α-cristobalite SiO2(101) with 4.9 single silanols per nm², band of the Si-O stretch of OH bonded to Hf and Si (one mode per cell) at the reacting site after the step O-HfCl3* + MeOH → O-HfCl2(OMe)* + HCl (earlier: HfCl4 binds at O-H and loses Cl as HCl), 1.6 nm² cell | PBEsol (remark: not checked against measurements; the product may have lower forms) | out-of-plane IR intensity per cell: 59 km/mol